DFT results

trigonal TiHf3P4 (P3m1, No. 156)
functional: BEEF-vdW
remark: doubtful: it includes the strain energy of another functional's geometry
energy relative to the P-6m2 phase: -1.12 meV/atom

ZrTe (P63mc)
functional: WC
remark: doubtful: it includes the strain energy of another functional's geometry
energy relative to the P-6m2 phase: 604.5 meV/atom

tetragonal AuCaAs (I41md, No. 109)
functional: HSE06
remark: doubtful: it includes the strain energy of another functional's geometry
energy relative to the P-6m2 phase: 39.71 meV/atom

hexagonal AgSrAs (P63/mmc, No. 194)
functional: LDA
remark: doubtful: it includes the strain energy of another functional's geometry
energy relative to the P-6m2 phase: -44.72 meV/atom

cubic TaS2 (Pa-3, No. 205)
functional: OFR2
remark: doubtful: it includes the strain energy of another functional's geometry
energy relative to the P-6m2 phase: 434.4 meV/atom